Computed values

We ran HSE06-D3(BJ)//r2SCAN+rVV10 with a ωB97M-V cluster correction on the etch step (*Si)2(*SiF)SiF + H2O(g) + H2O(g) → (*Si)2(*SiF)Si(OH) + HF(g) + H2O(g) (H2O replacing F, with a second H2O as the proton's relay) on Si(100)-(2×1), with one F on each dimer atom (1.18 nm² cell) (remark: r2SCAN+rVV10 missed its lab check on barriers; the saddle covers only part of the step) and found that its activation barrier relative to the adsorbed reactants is 0.49 eV, its ETS (relative to separated reactants) is -0.57 eV, its Ea,rev (from adsorbed products) is 0.20 eV and its overall energy barrier (largest increase from any state to a subsequent one, including desorption) is 1.34 eV. When the ligand transfer F* + Al(CH3)3 → CH3* + AlF(CH3)2, which hands CH3 to a top Si atom (originally bonded to 3 O and 1 F) on alpha-cristobalite SiO2 (101) surface bearing 4.9 F per square nanometre (surface area of 1.63 nm² per cell) is calculated with r2SCAN+rVV10 (remark: this method missed its lab check on barriers; a higher saddle may lie on the way), the activation barrier relative to the adsorbed state is 0.59 eV, the ETS relative to the separated reactants is 0.11 eV, the reverse activation barrier relative to the adsorbed products is 1.54 eV and the overall barrier including desorption (largest rise from any state to a later one) is 0.69 eV.